DFT results

At the PET-OMat-S (machine-learned potential) level, NiRu5 (P-6m2) (+3.6% strain applied along the [1-100] axis) shows a lowest optical-branch frequency at the BZ center (negative for an imaginary mode) of 82.49 cm-1.
At the PBEsol level, Ga5InSb4As2 (P1) (remark: without LO-TO splitting) shows a highest Γ-point phonon frequency of 249 cm-1.
According to HISS, ZrTiSi2 (P21/m) has a volume of 16 A^3/atom.
According to AM05, Zn3Se2Te (Imm2) (remark: doubtful: it includes the strain energy of another functional's geometry) has a heat of formation of -0.6 eV atom⁻¹.